DFT results

At the DFT-r2SCAN level, the (001) surface of ZrNbSn intermetallic (I4/mmm, No. 139) (15.4 Å film) shows a mean nearest-neighbour distance of 2.874 Å, a distance between the top and bottom atomic planes of the slab of 12.43 Å and a minimum distance between any two atoms of 2.860 Å. At the DFT-HSE06 level, the (001) surface of CaTiF6 (Fm-3m) (12.3 Å film) shows a mean nearest-neighbour distance of 1.903 Å, a distance between the top and bottom atomic planes of the slab of 11.96 Å and a minimum distance between any two atoms of 1.769 Å. At the DFT-r2SCAN level, the (11-20) surface of AuCuSnBi intermetallic (P3m1, No. 156) (6.5 Å film) shows a mean nearest-neighbour distance of 2.679 Å, a distance between the top and bottom atomic planes of the slab of 4.684 Å and a minimum distance between any two atoms of 2.612 Å. At the DFT-PBEsol level, the (100) surface of MnNiCu2 intermetallic (I4/mmm, No. 139) (7.0 Å film) shows a mean nearest-neighbour distance of 2.446 Å, a distance between the top and bottom atomic planes of the slab of 5.314 Å and a minimum distance between any two atoms of 2.418 Å. According to DFT-r2SCAN, the (010) surface of Sc2Ag2SnS6 (C2/m) (5.6 Å film) has a mean nearest-neighbour distance of 2.540 Å, a distance between the top and bottom atomic planes of the slab of 3.762 Å and a minimum distance between any two atoms of 2.488 Å. At the r2SCAN+D3(BJ) level, a two-dimensional crystal of nickel tantalum sulfide (NiTa2S6) (C2/m, No. 12) (1 layer) shows a mean nearest-neighbour distance of 2.319 Å, a thickness excluding van der Waals radii of 3.526 Å, a unit-cell parameter a of 3.278 Å and a b of 17.64 Å. According to DFT-PBEsol, a (100) film of SrIrNiSb2 (about 11 Å thick (on the ordered crystal's own axes), with Rh for the outermost Ir) has a mean nearest-neighbour distance of 2.656 Å, a thickness excluding van der Waals radii of 9.684 Å and a minimum distance d_min from a substitution site to any atom in the rest of the slab of 2.538 Å. At the DFT-PBEsol level, the (010) surface of Sr3Zn3Ga intermetallic (P-1, No. 2) (11.1 Å film) shows a mean nearest-neighbour distance of 2.835 Å, a distance between the top and bottom atomic planes of the slab of 9.042 Å and a minimum distance between any two atoms of 2.551 Å. At the DFT-PBEsol level, the (100) surface of Br4CsSTa (C2, No. 5) (16.9 Å film) shows a mean nearest-neighbour distance of 2.584 Å, a distance between the top and bottom atomic planes of the slab of 15.29 Å and a minimum distance between any two atoms of 2.174 Å. At the HSE06+D3 level, a two-dimensional crystal of alpha-magnesium chloride (R-3m, No. 166) (1 layer) shows a mean nearest-neighbour distance of 2.501 Å, a thickness excluding van der Waals radii of 2.731 Å and a unit-cell parameter a of 3.630 Å. According to DFT-PBEsol, the (100) surface of U2Rh2In intermetallic (P4/mbm, No. 127) (3.8 Å film) has a mean nearest-neighbour distance of 2.619 Å, a distance between the top and bottom atomic planes of the slab of 1.966 Å and a minimum distance between any two atoms of 2.599 Å. At the DFT-r2SCAN level, the (110) surface of Co5CuGa4 intermetallic (P4/mmm, No. 123) (8.0 Å film) shows a mean nearest-neighbour distance of 2.457 Å, a distance between the top and bottom atomic planes of the slab of 7.370 Å and a minimum distance between any two atoms of 2.401 Å.